{"formula": "CuNiIr₄", "sg": "No. 156", "case": "lattice parameters set to Co₄NiCu values", "xc": "TM", "N(E) within ~0.2 eV of E_F [states/eV per atom]": 0.939}
{"formula": "InGa2", "sg": "I4/mmm", "case": "+2% uniaxial strain along [100]", "xc": "HSE06", "remark": "doubtful: differences from other cells or methods may come from unequal k-meshes, smearings or other settings", "strain energy [meV per atom]": -0.369, "uniaxial stress (+ tensile, − compressive) [GPa]": -0.797}
{"formula": "ordered Ba₀.₅Ca₀.₅Mn₂As₂", "sg": "No. 6", "case": "-1% biaxial strain parallel to (001)", "xc": "PBEsol", "N(E) within ~0.2 eV of E_F [states/eV per atom]": 0.708, "maximum local spin moment [μB]": 2.767, "strain energy [meV per atom]": 1.077, "mean biaxial stress (tension positive) [GPa]": -0.915}
{"formula": "Mo₂PbSrO₈", "sg": "No. 82", "case": "uniaxial strain ε = +1.6% along [001]", "xc": "r2SCAN", "strain energy [meV per atom]": 0.761, "uniaxial stress (+ tensile, − compressive) [GPa]": 1.192}